We ran PBEsol on a substitutional Si impurity at the As site in trigonal B<sub>3</sub>BiAsSb in P3m1 (1 in 4) and found that its substitution energy E<sub>sub</sub> is 0.06 eV. When a substitutional Bi impurity at the Sn site in tetragonal SnGeO<sub>4</sub> in P-42<sub>1</sub>m (1 in 4) is calculated with SevenNet-0 (machine-learned potential), the substitution energy E<sub>sub</sub> is 2.68 eV. When a substitutional Cl impurity at the S site (next to 3 Hf) in trigonal HfZrS<sub>2</sub>Se<sub>2</sub> in P3m1 (1 in 8) is calculated with PBE+D3(BJ), the substitution energy E<sub>sub</sub> is 0.03 eV. When a substitutional Cd impurity at the Al site in zincblende aluminium phosphide (1 in 16) is calculated with PET-OMAD-S+D3(BJ) (machine-learned potential), the substitution energy E<sub>sub</sub> is 1.77 eV. When a substitutional Hf impurity at the Nb site (site 2 of 4) in triclinic Nb<sub>2</sub>AsP in P1 (1 in 12) is calculated with r²SCAN+rVV10 (remark: doubtful: it includes the strain energy of another functional's geometry), the substitution energy E<sub>sub</sub> is -0.34 eV. When a substitutional Mo impurity at the Al site in hexagonal Al<sub>3</sub>Ir in P6<sub>3</sub>/mmc (1 in 36) is calculated with PBEsol (remark: doubtful: it includes the strain energy of another functional's geometry), the substitution energy E<sub>sub</sub> is 0.01 eV. We ran SevenNet-l3i5 (machine-learned potential) on Sn substituting for In in InAlN2 in I-42d (1 in 8) and found that its substitution energy E<sub>sub</sub> is 0.62 eV. When a substitutional Sb impurity at the Sn site in trigonal TiSnS<sub>4</sub> in P3m1 (1 in 4) is calculated with LDA (remark: doubtful: it includes the strain energy of another functional's geometry), the substitution energy E<sub>sub</sub> is 0.96 eV. When Cl substituting for O in rutile VO2 in P42/mnm (1 in 16) is calculated with PBE (remark: doubtful: it includes the strain energy of another functional's geometry), the substitution energy E<sub>sub</sub> is 2.56 eV. When a substitutional Ga impurity at the Si site (site 3 of 4) in trigonal Ge<sub>2</sub>Si in P3m1 (1 in 12) is calculated with PET-OMAD-S (machine-learned potential), the substitution energy E<sub>sub</sub> is 0.01 eV. When As substituting for Se in wurtzite ZnSe in P63mc (under +2% of biaxial strain in the (0001) plane, 1 in 18) is calculated with PET-OMat-S (machine-learned potential), the substitution energy E<sub>sub</sub> is 1.50 eV. We ran PBE on Cd substituting for In in InAl3N4 in P3m1 (1 in 4) (remark: doubtful) and found that its substitution energy E<sub>sub</sub> is 1.79 eV.